Simulation summary

Q: What does PET-MAD-S 1.6 (machine-learned potential) give for CsNa2P (R-3m)?
A: The G_Hill is 9.96 GPa, the VRH Young's modulus is 24.48 GPa, the elastic tensor component C11 is 53.67 GPa, the elastic tensor component C12 is 9.59 GPa, the elastic tensor component C13 is 0.63 GPa and the elastic tensor component C33 is 22.01 GPa.

Task: estimate the PET-MAD-S 1.6 (machine-learned potential) result for Ca2CN2BrI (Cm).
Answer: G_Hill 12.03 GPa, VRH Young's modulus 29.79 GPa, polycrystalline Poisson's ratio ν (Hill average) 0.238, longitudinal wave velocity of the polycrystalline aggregate 3.236 km s⁻¹, polycrystalline shear wave velocity 1.898 km s⁻¹ and Θ_D (elastic) 219.6 K

Q: What does PET-OMat-S (machine-learned potential) give for CaCdZn2Se4 (Pmm2) (remark: doubtful: the cell is unstable against strain in DFT)?
A: The G_Hill is 10.02 GPa, the VRH Young's modulus is 27.97 GPa, the polycrystalline Poisson's ratio ν (Hill average) is 0.396, the longitudinal wave velocity of the polycrystalline aggregate is 3.617 km s⁻¹, the polycrystalline shear wave velocity is 1.499 km s⁻¹ and the Θ_D (elastic) is 166.5 K.

Q: What does SevenNet-0 (machine-learned potential) give for Au2AsPO8 (C2)?
A: The G_Hill is 12.97 GPa, the VRH Young's modulus is 33.22 GPa, the Γ-point frequency of the computational cell's topmost phonon branch is 949.7 cm⁻¹, the formation energy referenced to the C2/c phases of AuPO4 and AuAsO4 is 3.832 meV atom⁻¹, the polycrystalline Poisson's ratio ν (Hill average) is 0.281 and the longitudinal wave velocity of the polycrystalline aggregate is 2.780 km s⁻¹.

Task: estimate the HSE06 result for SrH4O2Br2 (C2/m).
Answer: G_Hill 2.40 GPa, VRH Young's modulus 6.66 GPa, polycrystalline Poisson's ratio ν (Hill average) 0.385, longitudinal wave velocity of the polycrystalline aggregate 2.308 km s⁻¹, polycrystalline shear wave velocity 0.999 km s⁻¹ and Θ_D (elastic) 120.4 K

Q: What does PET-OMat-S (machine-learned potential) give for Mo5RuCuAl (Pmm2)?
A: The G_Hill is 77.75 GPa, the VRH Young's modulus is 207.7 GPa, the polycrystalline Poisson's ratio ν (Hill average) is 0.336, the longitudinal wave velocity of the polycrystalline aggregate is 5.782 km s⁻¹, the polycrystalline shear wave velocity is 2.875 km s⁻¹ and the Θ_D (elastic) is 391.1 K.

Task: estimate the PBEsol result for In4BPSb4 (R3m).
Answer: G_Hill 22.30 GPa, VRH Young's modulus 58.37 GPa, elastic tensor component C11 76.78 GPa, elastic tensor component C12 36.13 GPa, elastic tensor component C13 32.29 GPa and elastic tensor component C33 106.9 GPa

Task: estimate the PET-MAD-S 1.6+D3(BJ) (machine-learned potential) result for Ba5V4O15 (P-3m1).
Answer: G_Hill 38.50 GPa, VRH Young's modulus 104.0 GPa, elastic tensor component C11 230.0 GPa, elastic tensor component C12 87.12 GPa, elastic tensor component C13 54.93 GPa and elastic tensor component C33 200.2 GPa

Task: estimate the PET-OMat-S (machine-learned potential) result for CaYPt4Zn2 (P-6m2).
Answer: G_Hill 36.27 GPa, VRH Young's modulus 94.81 GPa, elastic tensor component C11 157.7 GPa, elastic tensor component C12 88.01 GPa, elastic tensor component C13 46.26 GPa and elastic tensor component C33 99.03 GPa

Task: estimate the PET-OMat-S (machine-learned potential) result for InGaAlAs3 (P3m1).
Answer: G_Hill 32.63 GPa, VRH Young's modulus 82.11 GPa, elastic tensor component C11 104.0 GPa, elastic tensor component C12 34.94 GPa, elastic tensor component C13 28.26 GPa and elastic tensor component C33 118.5 GPa

Q: What does PBEsol give for LiAlSi (F-43m)?
A: The G_Hill is 54.93 GPa, the VRH Young's modulus is 128.9 GPa, the elastic tensor component C11 is 129.8 GPa, the elastic tensor component C12 is 33.72 GPa, the elastic tensor component C44 is 60.06 GPa and the polycrystalline Poisson's ratio ν (Hill average) is 0.173.

Q: What does SevenNet-0+D3(BJ) (machine-learned potential) give for ThSeF2 (Pmmn)?
A: The G_Hill is 35.21 GPa, the VRH Young's modulus is 94.49 GPa, the polycrystalline Poisson's ratio ν (Hill average) is 0.342, the longitudinal wave velocity of the polycrystalline aggregate is 4.192 km s⁻¹, the polycrystalline shear wave velocity is 2.055 km s⁻¹ and the Θ_D (elastic) is 265.3 K.